LDA + Kubo-Greenwood on PBEsol geometries gives atomic site-swapping disorder in titanium trialuminide (space group I4/mmm, no. 139) (D022 structure, long-range order parameter 0.89, where 1 is ordered and 0 random, begun with parallel moments, atoms at rest, averaged over directions, two spin channels in parallel) (remark: not checked against measurements; spin mixing could raise it; relaxed without spin) a residual resistivity of 106 μΩ cm.
r²SCAN predicts that the N dopant at the O site of amorphous Ga-Zn-O with cation ratio Ga:Zn = 5:1 (charge 0, with N bonded to Ga at 1.85 Å, Ga at 1.94 Å, Zn at 1.98 Å) (remark: a learned potential made the glass) has a Bader charge of that N of -1.18 e.
r2SCAN+rVV10 predicts that Ta(NtBu)(NEt2)3 adsorbed on 4H-SiC(0001), with one H on each top Si atom (coverage 0.64 per nm², intact) has a deformation energy of the surface of 0.00 eV, a deformation energy of the adsorbate of 0.02 eV, an interaction energy of the deformed adsorbate and surface of -0.77 eV and a nonlocal dispersion term of the adsorption energy of -0.72 eV.
r²SCAN predicts that Si (Fd-3m) with Ti on 0.781% of the Si sites (3.9×10²⁰ cm⁻³) (periodic array of neutral dopants, at the undoped r2SCAN lattice) (remark: not checked against measurements) has a calculated change in the band gap from the dopants' lattice strain alone of 0.006 eV.
r2SCAN on HSE06 geometries gives a Zn–Zn defect pair (Zn_Ga–Zn_Ga) in gallium phosphide (charge -1, spin 1/2, about C2v symmetry, nucleus: Zn with 4 P at 2.35 to 2.39 Å, part of the defect, 2.39 Å from the atom with the most spin, mean of 2 alike) (remark: probably depends on the cell's size) a quadrupole coupling eQVzz/h of ⁶⁷Zn of 9.44 MHz and a net spin on the atom (in its Voronoi cell) of 0.031 electrons.
rev-vdW-DF2 predicts that the reaction Ru(chd)(CO)3* → Ru(chd)(CO)2* + CO* on Al-terminated RuAl(100) precovered with 14.9 Al per nm² (1.61 nm² cell, chd: 1,3-cyclohexadiene) (remark: the saddle has no imaginary mode on a rigid slab; the layer is metastable) has a Ru-C distance in the transition state (breaking bond) of 2.50 Å, a net Bader charge on the adsorbate in the transition state of -4.39 e and a zero-point correction to the forward barrier of -0.07 eV.
r²SCAN predicts that a Ga atom (bonded to 4 O; 3.21 Å from the defect) at an O vacancy with one H 2.6 Å away (charge -1; as H on metal; the missing O was bonded to 4 Ga; the metals nearest to the vacant site are Ga at 1.5 Å, Ga at 1.8 Å, Ga at 2.3 Å, Ga at 2.3 Å and Ga at 3.3 Å) in amorphous Ga2O3 (a-Ga2O3) (remark: not checked against measurements; a learned potential made the glass; metals trap two of the electrons; without the cell's charged background, about 0.2 eV higher per unit of positive charge; with the core hole its sign may differ) has an initial-state Ga 1s binding-energy shift (relative to its element's mean in the defect-free film) of 0.24 eV and an initial-state Ga 1s binding-energy shift (relative to the same atom without the defect) of 0.04 eV.
r2SCAN-D4/SMD//B3LYP-D4 predicts that the aqueous oxidation of the Si-Si bond of SiH(OSiH3)(SiH3)-SiH3 (a cluster model of silicon's native oxide) by H2O2 with F⁻ (3 further explicit waters, etchant at 1 mol/L, its parts already together, multistep oxidation) (remark: this method missed its lab check) has a Gibbs energy barrier at 25 °C (largest rise from the reactants or any minimum reached first) of 44.4 kJ/mol and a log10 of the Eyring rate per bond in s⁻¹ (25 °C, 1 mol/L of preassociated etchant) of 5.0.